Crystal	Symmetry	Case	Functional	Remark	Surface energy [J m⁻²]
ordered Hf0.5Zr0.5Ge (010)	Pmc21, No. 26	d_slab = 10.7 Å	PET-OMat-S (machine-learned potential)	-	1.88
O5Sr2Zn3 (010)	Immm, No. 71	d_slab = 6.3 Å	PBEsol	-	0.79
CaCl6CsSb (11-20)	P312, No. 149	d_slab = 10.5 Å	PBEsol+D3(BJ)	doubtful: it includes the strain energy of another functional's geometry	0.34
BMoTa (001)	Cmcm, No. 63	d_slab = 7.9 Å	r2SCAN	-	3.70
Hf6C3N2O	C2/m	(100) surface, 6.8 Å film	r2SCAN	-	2.07
Au2InNi (100)	I4/mmm, No. 139	d_slab = 8.1 Å	PBEsol	-	1.20
BiLuO4 (010)	C2/c, No. 15	d_slab = 5.5 Å	PBEsol	-	1.38
Ir3Mg2Zn3 (010)	Amm2, No. 38	d_slab = 5.9 Å	PBEsol	-	1.75
HgSe (100)	Pmmn, No. 59	d_slab = 10.8 Å	PBEsol	-	0.20
CuHfSc2 (110)	P4/mmm, No. 123	d_slab = 6.7 Å	PBEsol	-	1.48
Co8N	Fm-3m	(111) surface, 12.3 Å film	HSE06	doubtful: it includes the strain energy of another functional's geometry	1.72
Sc5Co4Cu	P4/mmm	(101) surface, 12.0 Å film	PBEsol	-	2.26
Ba2Rh2Zn (11-20)	R-3m, No. 166	d_slab = 4.4 Å	GAM	doubtful: it includes the strain energy of another functional's geometry	0.49
F6Na2Th (10-10)	P321, No. 150	d_slab = 10.4 Å	HSE06	-	0.24
Ca2Zn3 (100)	Immm, No. 71	d_slab = 8.8 Å	PET-OMAD-S (machine-learned potential)	-	0.78
Sc4C2SbTe	P-6m2	(11-20) surface, 5.2 Å film	PBEsol	-	1.51